Calculations on an O atom (bonded to 2 Ga and 1 Zn at 1.83 to 1.97 Å) (the lower in coupling of 2 such) in amorphous Ga-Zn oxide (Ga:Zn = 2:1) (defect-free, quenched sample 4) with r2SCAN with semicore states (remark: such values missed their lab check; a learned potential made the glass) yield a NQCC C_Q for ¹⁷O of 4.69 MHz.
Calculations on an O atom (neighbours Ga at 1.87 Å (which has 4 O), Ga at 1.88 Å (4 O), Ga at 1.91 Å (3 O); 2.73 Å from the defect) at interstitial H (charge -1; as H on metal; nearest metals Ga at 1.6 Å, Zn at 2.2 Å, Zn at 2.8 Å, Ga at 2.9 Å and Ga at 3.0 Å) in amorphous ternary oxide containing gallium and zinc in a mole ratio of 5 to 1 with LAK on r2SCAN geometries (remark: such values missed their lab check; a learned potential made the glass; usually not the lowest form at this charge) yield a NQCC C_Q for ¹⁷O of 5.72 MHz and an asymmetry η_Q of the quadrupole coupling tensor of 0.34.
With LAK on r2SCAN geometries, we obtain for an O atom (bonded to 1 In, 1 Ga and 1 Zn; 3.07 Å from the defect) at interstitial H (charge -1; as H on metal; nearest metals Zn at 1.6 Å, Zn at 1.8 Å, In at 2.6 Å, Ga at 3.1 Å and Ga at 3.4 Å) in amorphous In-Ga-Zn oxide (In:Ga:Zn = 2:3:1) (remark: such values missed their lab check; a learned potential made the glass; usually not the lowest form at this charge; includes a lasting rearrangement of the glass) a NQCC C_Q for ¹⁷O of 3.84 MHz.
Calculations on an O atom (bonded to 3 In and 1 Ga; 3.61 Å from the defect) at interstitial H (charge +1; as a hydroxyl; nearest metals Ga at 2.3 Å, Ga at 2.4 Å, In at 2.5 Å, Ga at 3.0 Å and In at 3.0 Å) in amorphous In-Ga oxide (In:Ga = 1:2) with DFT-r2SCAN (remark: such values missed their lab check; a learned potential made the glass) yield a NQCC C_Q for ¹⁷O of -1.30 MHz and an asymmetry η_Q of the quadrupole coupling tensor of 0.58.
Calculations on an O atom (bonded to 3 In and 1 Ga; 3.10 Å from the defect) at an O vacancy holding two H (charge 0; as two H on metals; the missing O was bonded to 1 In, 1 Ga and 2 Zn; nearest metals Zn at 1.9 Å, Zn at 2.0 Å, In at 2.2 Å, Ga at 2.3 Å and Ga at 3.6 Å) in amorphous InGaZnO_x (In/Ga/Zn molar ratio 1/4/1) with DFT-r2SCAN (remark: such values missed their lab check; a learned potential made the glass; includes a lasting rearrangement of the glass) yield a NQCC C_Q for ¹⁷O of 1.96 MHz and an asymmetry η_Q of the quadrupole coupling tensor of 0.31.
Calculations on an O atom (bonded to 3 Ga; 3.03 Å from the defect) at an O vacancy holding one H (charge +1; as H on metal; the missing O was bonded to 1 In and 2 Ga; nearest metals Ga at 1.9 Å, Ga at 2.1 Å, In at 2.2 Å, Ga at 3.6 Å and Ga at 3.6 Å) in amorphous ternary oxide containing indium and gallium in a mole ratio of 1 to 5 with DFT-r2SCAN (remark: such values missed their lab check; a learned potential made the glass; the sign means little, as η is near 1) yield a NQCC C_Q for ¹⁷O of -4.52 MHz and an asymmetry η_Q of the quadrupole coupling tensor of 0.92.
With HSE06 on r2SCAN geometries, we obtain for an O atom (bonded to 3 In; to 2 In and 1 Ga without the defect; 2.27 Å from the defect) at an O vacancy (charge 0; the missing O was bonded to 2 In and 2 Ga; nearest metals Ga at 1.7 Å, Ga at 1.8 Å, In at 2.0 Å, In at 2.4 Å and In at 3.5 Å) in amorphous InGaZnO_x (In/Ga/Zn molar ratio 3/2/1) (remark: such values missed their lab check; a learned potential made the glass; includes a lasting rearrangement of the glass) a NQCC C_Q for ¹⁷O of 5.76 MHz.
With HSE06 on r2SCAN geometries, we obtain for an O atom (bonded to 3 Zn; 2.82 Å from the defect) at an O vacancy holding one H (charge +1; as H on metal; the missing O was bonded to 1 Ga and 3 Zn; nearest metals Ga at 1.8 Å, Zn at 2.0 Å, Zn at 2.5 Å, Zn at 2.7 Å and Ga at 3.2 Å) in amorphous ternary oxide containing gallium and zinc in a mole ratio of 1 to 5 (remark: such values missed their lab check; a learned potential made the glass) a NQCC C_Q for ¹⁷O of 3.76 MHz.
Calculations on an O atom (bonded to 1 In and 2 Ga; 2.12 Å from the defect) at interstitial H (charge +1; as a hydroxyl; nearest metals Ga at 2.4 Å, Zn at 2.6 Å, Ga at 2.7 Å, Ga at 3.3 Å and In at 3.4 Å) in amorphous InGaZnO_x (In/Ga/Zn molar ratio 1/2/1) with LAK on r2SCAN geometries (remark: such values missed their lab check; a learned potential made the glass; the sign means little, as η is near 1) yield a NQCC C_Q for ¹⁷O of -3.56 MHz.
Calculations on an O atom (bonded to 3 Ga; to 4 Ga without the defect; 2.45 Å from the defect) at an O vacancy with one H 2.4 Å away (charge -1; as H on metal; the missing O was bonded to 4 Ga; the metals nearest to the vacant site are Ga at 1.2 Å, Ga at 1.5 Å, Ga at 3.2 Å, Ga at 3.4 Å and Ga at 3.4 Å) in amorphous Ga2O3 with HSE06 on r2SCAN geometries (remark: such values missed their lab check; a learned potential made the glass; metals trap two of the electrons) yield a NQCC C_Q for ¹⁷O of 5.50 MHz.
With HSE06 on r2SCAN geometries, we obtain for an O atom (neighbours Zn at 1.90 Å (which has 4 O), Zn at 1.93 Å (4 O), Zn at 1.97 Å (3 O), Zn at 1.98 Å (4 O); 2.95 Å from the defect) at interstitial H (charge -1; as H on metal; nearest metals Zn at 1.6 Å, Zn at 1.8 Å, Zn at 2.9 Å, In at 2.9 Å and In at 3.1 Å) in amorphous ternary oxide containing indium and zinc in a mole ratio of 2 to 1 (remark: such values missed their lab check; a learned potential made the glass; usually not the lowest form at this charge) a NQCC C_Q for ¹⁷O of 1.21 MHz and an asymmetry η_Q of the quadrupole coupling tensor of 0.43.
Calculations on an O atom (neighbours Zn at 1.90 Å (which has 4 O), Zn at 1.93 Å (4 O), Zn at 2.02 Å (4 O), Zn at 2.15 Å (5 O); 2.83 Å from the defect) at interstitial H (charge -1; as H on metal; nearest metals Zn at 1.6 Å, Zn at 1.8 Å, Zn at 2.2 Å, Zn at 3.3 Å and Zn at 3.3 Å) in amorphous ternary oxide containing indium and zinc in a mole ratio of 1 to 5 with LAK on r2SCAN geometries (remark: such values missed their lab check; a learned potential made the glass; usually not the lowest form at this charge; includes a lasting rearrangement of the glass) yield a NQCC C_Q for ¹⁷O of -2.46 MHz and an asymmetry η_Q of the quadrupole coupling tensor of 0.69.
With DFT-r2SCAN, we obtain for an O atom (bonded to 2 Ga and 1 Zn; 3.02 Å from the defect) at an O vacancy (charge +2; the missing O was bonded to 1 In, 1 Ga and 2 Zn; nearest metals Zn at 1.9 Å, Ga at 2.0 Å, Zn at 2.4 Å, In at 2.5 Å and Ga at 3.2 Å) in amorphous form of InGaZnO₄ (remark: such values missed their lab check; a learned potential made the glass) a NQCC C_Q for ¹⁷O of 6.24 MHz and an asymmetry η_Q of the quadrupole coupling tensor of 0.39.
With LAK on r2SCAN geometries, we obtain for an O atom (bonded to 4 Zn; 3.66 Å from the defect) at an O vacancy (charge 0; the missing O was bonded to 4 Zn; nearest metals Zn at 1.4 Å, Zn at 1.6 Å, Zn at 1.7 Å, Zn at 2.3 Å and Zn at 3.1 Å) in amorphous In-Zn oxide (In:Zn = 1:2) (remark: such values missed their lab check; a learned potential made the glass) a NQCC C_Q for ¹⁷O of 2.74 MHz.